Computed values

At the r²SCAN with HSE06 band edges level, the Mg_Ga defect in tetragonal Ga2SiS in I-42d shows a number of unpaired electrons in the +1 charge state of 0.00, a number of unpaired electrons in the 0 charge state of 1 and a number of unpaired electrons in the -1 charge state of 0.00.